Within r2SCAN meta-GGA, Tl2CO3 (space group Cmc21) is found to have an atomic volume of 18.1 A^3/atom.
Within r2SCAN meta-GGA, Na3NCl6 (space group C2/m) is found to have a net spin moment of 0.00 μB/atom.
LuMg2NbN4 (space group C2/c) was studied in r2SCAN meta-GGA, where its ΔEf equals -1.39 eV/atom.
Ba2Fe5O10 (space group R-3m) was studied in r2SCAN meta-GGA, where its crystallographic density Dx equals 5.36 g cm⁻³, its signed distance to the hull of all other phases (positive above) equals 110 meV/atom and its atomisation energy per atom equals 5.23 eV/atom.
Cs2MnO3 (space group C2) was studied in r2SCAN+U, where its calculated Eg equals 0.73 eV.
Within r2SCAN meta-GGA, Mg2Co3Ni (space group P63/mmc) is found to have a ΔEf of -0.01 eV/atom.
Within r2SCAN meta-GGA, Y2ScIr (space group P21/c) is found to have a crystallographic density Dx of 6.78 g cm⁻³, a signed distance to the hull of all other phases (positive above) of 27 meV/atom, an atomisation energy per atom of 5.46 eV/atom and a DOS at the Fermi level of 1.05 per eV per atom.
Within r2SCAN+U, Cr3TiV2O12 (space group P1) is found to have a highest magnetic moment on any atom of 2.25 Bohr magnetons, a magnetization of 0.52 T and an energetic preference for ferromagnetism over the lowest-lying alternative ordering of 3 meV per magnetic atom.